Computed values

At the HSE06 level, Ca2GeSiN4 (Cm) shows a formation enthalpy of -0.90 eV atom⁻¹.

At the r2SCAN+rVV10 level, Cs2AgBi (Cmcm) shows a total magnetic moment per atom of 0.00 μ_B/atom.

According to r2SCAN, Rb2NaAu7 (P3m1) has a formation enthalpy of -0.26 eV atom⁻¹.

At the r2SCAN+rVV10 level, KCoO2 (P41212) shows a highest magnetic moment on any atom of 2.52 μ_B, a net magnetization of 0.00 T and an energy change from FM to the most stable non-FM ordering of -276 meV per magnetic atom.

At the a study of an altermagnet's splitting in HSE06 (with r2SCAN's k-mesh correction) level, orthorhombic LaCrO3 (remark: from a coarse k-mesh) shows a HSE06-calculated average altermagnetic (AM) splitting of opposite-spin bands of 0.017 eV.

At the r2SCAN+U+rVV10 level, Sr2CoO2Cl2 (I4/mmm) shows a total magnetic moment per atom of 0.00 μ_B/atom.

Measurements on BaLu2S4 (CaFe2O4 type, Pnma) find a density of 5.99 g/cm³ (X-ray density). According to r2SCAN+rVV10, BaLu2S4 (Amm2) has a mass per unit volume of 5.45 g/cc, a ΔE vs. competing phases of 101 meV per atom and a cohesion energy of 5.74 eV atom⁻¹.

At the HSE06 level, Lu4B2O9 (P21/c) shows a calculated energy band gap of 6.53 eV.

At the r2SCAN level, KCuS (Pnma) shows a mass per unit volume of 2.54 g/cc, a ΔE vs. competing phases of -7 meV per atom and a cohesion energy of 3.43 eV atom⁻¹.

At the r2SCAN level, TaIrBe (P-62m) shows a formation enthalpy of -0.69 eV atom⁻¹.

As measured, EuSe (Fm-3m) has an optical gap of 1.78 eV (absorption edge). According to r2SCAN, rock-salt EuSe has a calculated energy band gap of 0.00 eV.

At the a learned potential, quasi-harmonic to first order, on a structure that the potential relaxed and DFT didn't level, AuScO2 (R-3m) shows an orientationally averaged coefficient of linear thermal expansion α at 300 K from a machine-learned interatomic potential of 5.5 10⁻⁶/K, a mean linear thermal expansion coefficient from 300 to 1000 K predicted by a machine-learning potential of 6.8 10⁻⁶/K, an average Grüneisen parameter at 300 K from a machine-learning potential of 0.98, a thermal pressure coefficient αK_T at 300 K (MLIP) of 2.33 MPa/K, an a-axis CTE at 300 K (MLIP) of 8.2 10⁻⁶/K and a linear thermal expansion coefficient along the b axis at 300 K from a machine-learned potential of 8.2 10⁻⁶/K.